Calculated properties

r2SCAN+rVV10 run on CsCd4As3 (102) surface (P4/mmm, #123), Cd termination above Cd and As, from the bulk band edges finished: IP = 4.02 eV
hybrid DFT (HSE06) run on mullite-type LaMn2O5 (100) surface, LaO2 termination above MnO2, from the bulk band edges finished: IP = 5.95 eV
hybrid DFT (HSE06) run on SrSc2Se4 (Pnma), (100) surface, ending in Sr over Se, from the bulk band edges finished: IP = 4.77 eV
hybrid DFT (HSE06) run on Ba7Ca2Mn3Cr2O20 (001) surface (C2/m, #12), O termination above a half-occupied layer of Ba and Cr, from the bulk band edges finished: IP = 5.00 eV
hybrid DFT (HSE06) run on AgPb4O4Cl (101) surface (P4/n, #85), Pb termination above Pb, from the bulk band edges finished: IP = 5.26 eV
r2SCAN+U run on Ba2YMoO6 (1-10) surface (P-1, #2), O termination above YMoO2, from the bulk band edges finished: IP = 4.05 eV
hybrid DFT (HSE06) run on Sr5TeSe4 (001) surface (I4/m, #87), Sr5TeSe4 termination above Sr5TeSe4, from the bulk band edges finished: IP = 5.01 eV
DFT (r2SCAN) run on CaMnSn (001) surface (P4/nmm, #129), Ca termination above Sn, from the bulk band edges finished: IP = 2.64 eV
DFT (r2SCAN) run on Ba4HfO6 (10-11) surface (R-3c, #167), O termination above 2 Ba, from the bulk band edges finished: IP = 3.23 eV
hybrid DFT (HSE06) run on Zn(N3)2 (P21/c), (010) surface, ending in N over N, from the bulk band edges finished: IP = 7.84 eV
DFT (r2SCAN) run on BaSi2O4(OH)2·2H2O (010) surface (P2_1/c, #14), H (out of O2H) termination above H, OH, O, H, SiOH, 2 O (out of O2H) and BaO, from the bulk band edges finished: IP = 6.85 eV
hybrid DFT (HSE06) run on CuCr2O4 (101) surface (I4_1/amd, #141), Cr termination above Cu, from the bulk band edges finished: IP = 3.27 eV
hybrid DFT (HSE06) run on AgBS2 (11-20) surface (R3c, #161), Ag termination above AgS, from the bulk band edges finished: IP = 5.68 eV
hybrid DFT (HSE06) run on Mg(H2SO4)2(HSO4)2 (001) surface (P2_1/c, #14), O termination above HO (out of HO2), H (out of HO2), O, O, a half-occupied layer of S, HO, 2 O (out of HO2), O (out of HO2) and Mg, from the bulk band edges finished: IP = 9.54 eV
DFT (r2SCAN) run on K6Pb2O5 (203) surface (P-1, #2), Pb (out of PbO) termination above a half-occupied layer of K12Pb2O8, O (out of PbO) and PbO, from the bulk band edges finished: IP = 3.40 eV
hybrid DFT (HSE06) run on LiH2PO3 (100) surface (Pna2_1, #33), O termination above Li, from the bulk band edges finished: IP = 8.33 eV